Computed values

tetragonal FeAu4(101) surface (space group I4/mmm), 8.4 Å film by r²SCAN => surface formation energy 1.17 J/m²
trigonal IrNi2Sb6(11-20) surface (space group P-31m), 9.9 Å film by HSE06 (remark: doubtful: it includes the strain energy of another functional's geometry) => surface formation energy 1.13 J/m²
orthorhombic Li2SrAsH(100) surface (space group Cmcm), 8.4 Å film by HISS (remark: doubtful: it includes the strain energy of another functional's geometry) => surface formation energy 0.69 J/m²
In2Ga2AlN5 (space group C2), (100) surface, 7.4 Å film by GGA-PBEsol => surface formation energy 2.44 J/m²
tetragonal manganese aluminum (MnAl) (space group P4/mmm), (101) surface, 12.8 Å film by WC (remark: doubtful: it includes the strain energy of another functional's geometry) => surface formation energy 1.98 J/m²
orthorhombic LuSeO3Cl(010) surface (space group Pnma), 10.2 Å film by r²SCAN+D4 => surface formation energy 0.57 J/m²
L21 NbNi2Ga(110) surface, 6.3 Å film by MACE-MPA-0 (machine-learned potential) => surface formation energy 1.76 J/m²
monoclinic Ag4Zn2Ga5(100) surface (space group C2/m), 9.5 Å film by r²SCAN => surface formation energy 0.54 J/m²
rhombohedral Mg2Pb3S3Se2(11-20) surface (space group R3m), 8.1 Å film by AM05 (remark: doubtful: it includes the strain energy of another functional's geometry) => surface formation energy 0.43 J/m²
Zr4NiZn3 (space group P4/mmm), (110) surface, 11.5 Å film by GGA-PBEsol => surface formation energy 1.82 J/m²
tetragonal LaY2Cu(110) surface (space group P4/mmm), 4.9 Å film by GGA-PBEsol => surface formation energy 0.93 J/m²
tetragonal NiAgCu5(100) surface (space group I4mm), 3.9 Å film by HSE06 (remark: doubtful: it includes the strain energy of another functional's geometry) => surface formation energy 1.28 J/m²